| Compound | Symmetry | Case | Method | Remark | Result |
|---|---|---|---|---|---|
| Sr$_{2}$Pd$_{5}$Au$_{5}$ | Pmmm, No. 47 | barium replacing strontium (Ba$_{\mathrm{Sr}}$) (next to 6 Au and 12 Pd), 1/4 substitution | r²SCAN+SOC | - | density of states within about 0.4 eV of the Fermi energy 0.431 states/eV per atom |
| Ti$_{2}$TaNbC$_{4}$ | Pmmm, No. 47 | neutral titanium vacancy defect (v$_{\mathrm{Ti}}$), 32 atoms per supercell | DFT (r2SCAN) | - | avg. 1NN radial relaxation around the defect (+ outward, − inward) 0.084 Å; largest host-atom relaxation distance 0.090 Å |
| CsRbHOCl | Cm, No. 8 | (010)-oriented surface, thickness t = 12.9 Å | WC | - | ionisation energy 3.27 eV |
| TiMn$_{2}$Sb | Fm$\bar{3}$m, No. 225 | - | DFT (r2SCAN) | doubtful | elastic-constant Debye temperature T$_{D}$ 276.6 K |
| AgCu | R-3m | (11-20) surface, 5.5 Å film | vdW-DF-cx | - | density of states within about 0.2 eV of the Fermi energy 0.340 states/eV per atom |
| In3Al2P5 | C2/m | Si substituting for Al, 1 in 6 | DFT (r2SCAN) | doubtful: the cells may differ in a second way, such as a distortion that only some of them made, so their differences needn't come from the stated change | lattice constant a 12.60 Å; unit-cell parameter b 3.739 Å; unit cell dimension c 9.470 Å; avg. dopant–NN distance (6 neighbors) 2.640 Å; change in average atomic volume 3.243 % |
| Sc$_{2}$Mo$_{2}$C$_{3}$ | C2/m, No. 12 | - | PET-OMat-S (machine-learned potential) | - | bulk modulus 165 GPa |
| InGa$_{2}$AsSb$_{2}$ | P3m1, No. 156 | selenium replacing antimony (Se$_{\mathrm{Sb}}$) (next to 1 Ga and 3 In), 1/8 substitution | DFT (PBEsol) | - | substitutional energy -0.64 eV |
| CaZrP$_{2}$ | R3m, No. 160 | - | DFT (PBEsol) | - | mean atomic volume 20.8 Å^3/atom |
| CuSe | Cmcm, No. 63 | bromine replacing selenium (Br$_{\mathrm{Se}}$) (4-fold site), 1/18 substitution | hybrid DFT (HSE06) | - | substitutional energy 0.35 eV |
| CaPb$_{2}$Te$_{3}$ | Immm, No. 71 | (010)-oriented surface, thickness t = 16.0 Å | hybrid DFT (HSE06) | - | electron affinity χ 3.21 eV |
| K$_{3}$ScH$_{4}$F$_{2}$ | P$\bar{1}$, No. 2 | - | hybrid DFT (HSE06) | - | theoretical energy band gap 4.28 eV |
| Pt$_{3}$NiO$_{8}$ | R$\bar{3}$m, No. 166 | 2D slab, 1L | DFT-LDA | - | electron affinity χ 6.64 eV |
| Sc$_{2}$Co$_{3}$Pt | R$\bar{3}$m, No. 166 | neutral oxygen in an interstitial position (O$_{\mathrm{i}}$), 24 atoms per supercell | DFT (PBEsol) | - | largest host-atom relaxation distance 0.299 Å |
| Tc2P3 | - | (100) film, about 10 Å thick, with As for the outermost P | DFT-LDA | - | WF 5.12 eV |
| Ti2Pt6CuAg3 | Cm | - | DFT (PBEsol) | - | mean atomic volume 15.0 Å^3/atom |